First-principles data

r2SCAN+rVV10 gives MgBi6Ba3Se13 (space group P2_1/m) a Vzz(Mg) of -0.43 ×10²¹ V/m², an asymmetry parameter of the electric field gradient at Mg of 0.74, a Mg quadrupolar coupling magnitude of 2.06 MHz and a highest zero-field quadrupole resonance frequency of the Mg nuclei of 0.570 MHz. r2SCAN+rVV10 predicts that CdK2Sb2 (space group C2/m) has an optical reflectivity R at 450 nm of 41 %, an optical reflectivity R at 550 nm of 34 %, an optical reflectivity R at 633 nm of 34 % and an optical reflectivity R at 650 nm of 34 %. r2SCAN+U gives Al9Mn2PbSrBaO20 (space group P1) an average volume of barium atoms by Bader partitioning of 24.5 Å^3, an average volume of strontium atoms by Bader partitioning of 17.8 Å^3, an average volume of lead atoms by Bader partitioning of 22.1 Å^3, an average volume of manganese atoms by Bader partitioning of 7.2 Å^3, an average volume of aluminum atoms by Bader partitioning of 3.5 Å^3 and an average volume of oxygen atoms by Bader partitioning of 15.3 Å^3. r2SCAN predicts that Cm2SCl4 (space group C2/c) has a total magnetization of 0.00 μB per formula unit. r2SCAN gives AuYOTe (space group Cmme) an energy separation between the two highest valence bands of 0.50 eV. r2SCAN predicts that orthorhombic Zr2WO12P2 has an electron mass parallel to the c-axis of 1.2 mₑ, an electron effective mass along b of 21 mₑ and an effective mass of electrons along the crystallographic a axis of 30 mₑ. r2SCAN predicts that SnZnLa3 (space group C2/m) has a perceptual lightness L* of 80, an a* value of -1, a yellowness (b*) of 2 and a metric chroma C*ab of 2. r2SCAN predicts that CoCrNb (space group Imma) has a Cr quadrupolar coupling magnitude of 6.44 MHz, a highest zero-field quadrupole resonance frequency of the Cr nuclei of 3.42 MHz, a Vzz(Co) of -3.06 ×10²¹ V/m², an asymmetry parameter of the electric field gradient at Co of 0.81, a Co quadrupolar coupling magnitude of 31.0 MHz and a highest zero-field quadrupole resonance frequency of the Co nuclei of 6.18 MHz. r2SCAN gives ZnAuY2 (space group P4/mmm) an abs. cross section per particle volume (small sphere in water, 400–700 nm) of 21 μm²/μm³ and an abs. cross section per particle volume (small sphere in water, 700–1350 nm) of 8.1 μm²/μm³. r2SCAN+rVV10 predicts that Rb2ThPuSe4 (space group P2/m) has a nearest-neighbour bond length d(Th–Se) of 2.91 Å, a nearest-neighbour bond length d(Pu–Se) of 2.99 Å and a nearest-neighbour bond length d(Rb–Se) of 3.39 Å. r2SCAN gives Cu3GeSe2S2 (space group C2) a Cu 3d PDOS per atom integrated over occupied states of 9.7, a normalized first moment of the occupied Cu 3d projected density of states about EF of -2.20 eV, a Ge 4s PDOS per atom integrated over occupied states of 1.3, a normalized first moment of the occupied Ge 4s projected density of states about EF of -10.08 eV, a Ge 4p PDOS per atom integrated over occupied states of 2.2 and a Se 4p PDOS per atom integrated over occupied states of 4.7. r2SCAN gives SnMoNb6 (space group Pm-3) an average volume of niobium atoms by Bader partitioning of 17.0 Å^3, an average volume of molybdenum atoms by Bader partitioning of 20.4 Å^3 and an average volume of tin atoms by Bader partitioning of 22.6 Å^3. r2SCAN predicts that InTi5 (space group P-62m) has an average volume of titanium atoms by Bader partitioning of 16.4 Å^3 and an average volume of indium atoms by Bader partitioning of 25.5 Å^3. r2SCAN gives V2Rh3Ir3 (space group P-6m2) a nearest-neighbour bond length d(V–Rh) of 2.65 Å and a nearest-neighbour bond length d(V–Ir) of 2.66 Å. r2SCAN gives Ga4RhSc5 (space group P4/mmm) a stiffness coefficient c11 of 114 GPa, a stiffness coefficient c12 of 87.8 GPa, a stiffness coefficient c13 of 81.0 GPa, a stiffness coefficient c33 of 109 GPa, a stiffness coefficient c44 of 67.5 GPa and a stiffness coefficient c66 of 70.7 GPa. r2SCAN+rVV10 gives BiY4S2 (space group Cmcm) a stiffness coefficient c11 of 141 GPa, a stiffness coefficient c12 of 58.9 GPa, a stiffness coefficient c13 of 50.2 GPa, a stiffness coefficient c22 of 109 GPa, a stiffness coefficient c23 of 66.1 GPa and a stiffness coefficient c33 of 126 GPa. r2SCAN+rVV10 gives Bi2AuRb3 (space group C2/c) an average net Bader charge per Rb atom of 0.73 e, an average net Bader charge per Au atom of -0.77 e and an average net Bader charge per Bi atom of -0.71 e. r2SCAN gives Cs2LiTlF6 (space group Fm-3m) an E_form of -2.68 eV atom⁻¹. r2SCAN predicts that PtCa2Te4O10Cl2 (space group P-1) has a Cl quadrupolar coupling magnitude of 12.5 MHz and a highest zero-field quadrupole resonance frequency of the Cl nuclei of 6.72 MHz. r2SCAN+rVV10 gives NpBa2K3S6 (space group C2/m) an average net Bader charge per K atom of 0.81 e, an average net Bader charge per Ba atom of 1.46 e, an average net Bader charge per Np atom of 2.08 e and an average net Bader charge per S atom of -1.24 e. r2SCAN+U shifted to the HSE06 gap predicts that Ti2Mn2LaSr3O12 (space group P1) has a RI (long-wavelength limit) of 2.36, a high-frequency dielectric constant of 5.57, an index of refraction at 589 nm of 2.67, a long-wavelength birefringence of 0.206, a Δn at 589 nm of 0.691 and a direct-transition absorption onset at α = 1 × 10⁴ cm⁻¹ of 2.19 eV. r2SCAN predicts that CoYSb (space group Pnma) has a V/N of 20.2 Å^3/atom. r2SCAN shifted to the HSE06 gap gives MoKO2F3 (space group Imma) a RI (long-wavelength limit) of 1.69, a high-frequency dielectric constant of 2.84, an index of refraction at 589 nm of 1.71, a long-wavelength birefringence of 0.249, a Δn at 589 nm of 0.273 and an Abbe number of 35. r2SCAN predicts that MgS (space group P6_3mc) has an energy separation between the two highest valence bands of 0.00 eV. r2SCAN gives IrNi3Si2 (space group Pmc2_1) a ħω_p of 2.86 eV, a Fermi-surface rms average of vF of 3.68 ×10⁵ m/s, a resistivity–mean free path product (ρλ) of 23.8 ×10⁻¹⁶ Ω m², a minimum plasma frequency of 1.93 eV, a maximum Drude plasma frequency of 3.55 eV and a best-axis ρλ of 16.0 ×10⁻¹⁶ Ω m². r2SCAN+U predicts that perovskite-type VCdO3 has a band-gap shift per unit pressure of -13.1 meV/GPa, a calculated bandgap volume deformation potential αV of 2.63 eV, a log-log slope of magnetic moment versus volume of 0.71 and a bulk modulus of 200 GPa. HSE06 predicts that Cu2HgSiSe2S2 (space group C2) has a calculated VBM–CBM gap of 1.20 eV. r2SCAN predicts that PdRhFe (space group I4mm) has a V/N of 14.0 Å^3/atom. HSE06 predicts that AgAcOSe (space group P4/nmm) has a calculated VBM–CBM gap of 1.95 eV. r2SCAN gives Au2PtSr3 (space group Cmmm) a hyperbolic spectral bandwidth Δ(ħω) of 0.00 eV and an average imaginary part of the interband relative permittivity (800–2500 nm) of 4.7. HSE06 gives LiEu4Ti3O12 (space group P-1) a calculated VBM–CBM gap of 0.00 eV. r2SCAN gives GaCoLa (space group C2/m) a net magnetic moment μ of 0.00 μB/atom.